DFT results

According to r2SCAN, $\mathrm{Al_{P}}^{0}$ (next to 3 Al and 1 In) in trigonal ordered In$_{0.5}$Al$_{0.5}$P$_{0.5}$As$_{0.5}$ [P3m1] (36-atom cell) has an average nearest-neighbor outward relaxation at the defect site of 0.154 Å and a largest displacement of a host atom of 0.184 Å. At the PBEsol level, a neutral Nb vacancy in Ta2NbC3 [P-3m1] (24-atom cell) shows an average nearest-neighbor outward relaxation at the defect site of 0.026 Å and a largest displacement of a host atom of 0.105 Å. According to LDA, a neutral Ga vacancy (site 1 of 3) in In3Ga5As8 [Amm2] (32-atom cell) has an average nearest-neighbor outward relaxation at the defect site of -0.314 Å and a largest displacement of a host atom of 0.415 Å. At the PBE level, $\mathrm{V_{Sr}}^{0}$ in tetragonal Cu$_{2}$HfSb$_{4}$Sr [P4mm] (32-atom cell) shows an average nearest-neighbor outward relaxation at the defect site of -0.015 Å and a largest displacement of a host atom of 0.086 Å.